Calculated properties

revM06 run on rhombohedral Na2CaSnBr6 (space group R3, no. 146), Hg_Na (site 2 of 2), 1 of 6 replaced (remark: doubtful) finished: computed widest gap near the Fermi level = 2.553 eV
DFT (LDA) run on monoclinic Fe2PdNi6(001) surface (space group C2/m, no. 12), 21.4 Å thick finished: work function = 4.49 eV
r2SCAN+rVV10 run on tetragonal Ta4Mn(110) surface (space group I4/m, no. 87), 15.3 Å thick finished: density of states within about 0.2 eV of the Fermi level = 0.789 states/eV per atom
PET-OMat-S (machine-learned potential) run on monoclinic K2PtTe2 (space group C2/m, no. 12), Sb_Te, 1 of 14 replaced finished: substitution energy = 1.01 eV
HSEsol run on hexagonal CsNiI3(10-10) surface (space group P63/mmc, no. 194), 13.7 Å thick (remark: not the ground state) finished: net magnetic moment = 0.40 μB/atom
DFT-PBEsol run on Mg3WRh4 (space group I4/mmm) finished: density of states within about 0.4 eV of the Fermi level = 0.433 states/eV per atom
r2SCAN+SOC run on CaRh2GaGe (space group I4mm), (100) surface, 8.3 Å film finished: work function = 4.15 eV
TM run on monoclinic FePSe(001) surface (space group P21/c, no. 14), 10.6 Å thick (remark: doubtful: it includes the strain energy of another functional's geometry) finished: surface energy = 0.89 J/m2